- freestanding (010)-oriented HfO₂ thin film 6 cation layers thick, cut from the ferroelectric orthorhombic Pca2_1 phase, polar axis c, 2×1 cell, bare, doped with 1 Al for Hf and 1 interstitial H per 53 Å² cell, dopants in the outermost cation layer at the face with the higher vacuum level before doping: PBEsol on r2SCAN+rVV10 geometries (remark: not checked against measurements) solution energy (corundum and H₂O consumed, monoclinic HfO₂ formed) -0.959 eV per Al, Δ(ΔE_vac) on doping (higher minus lower vacuum-level face of the undoped film) -0.92 eV